Simulation summary

[r2SCAN+D3(BJ)] trigonal GeSe₆Sn₂ (P-31m): calculated smallest valence-to-conduction band gap at the same k-point = 1.030 eV
[GGA-PBE] rhombohedral B₂CSe (R3m): calculated smallest valence-to-conduction band gap at the same k-point = 2.891 eV
[r2SCAN+rVV10] rhombohedral BiSbSnTe₄ (R-3m): calculated smallest valence-to-conduction band gap at the same k-point = 0.540 eV
[HSE06+D3(BJ)] aluminium nitride (10-10) surface, 8.1 Å film: calculated smallest valence-to-conduction band gap at the same k-point = 3.828 eV [expt.: bulk AlN (hexagonal, P63mc): band gap = 5.9 eV (293 K)]